Computed values

PBEsol on HSE06 geometries predicts that the Zr_i defect in diamond cubic Si (charge 0, spin 1, about C3v symmetry, nucleus: Si with 4 Si at 2.33 to 2.49 Å and 1 Zr at 2.82 Å, 2.82 Å from the atom with the most spin, mean of 3 alike) (remark: the ground state is unsure; not fully relaxed; the isotropic part lacks core polarization) has a ²⁹Si a_iso of 0.94 MHz and an axial component b of the ²⁹Si hyperfine tensor (A∥ = a + 2b) of -1.58 MHz.
r²SCAN on HSE06 geometries gives the Ti_i defect in β-Si3N4 (charge +1, spin 3/2, about S6 symmetry, nucleus: Si with 4 N at 1.73 to 1.74 Å, 4.53 Å from the atom with the most spin, mean of 6 alike) (remark: the isotropic part lacks core polarization) a ²⁹Si a_iso of -0.78 MHz and an axial component b of the ²⁹Si hyperfine tensor (A∥ = a + 2b) of 0.14 MHz.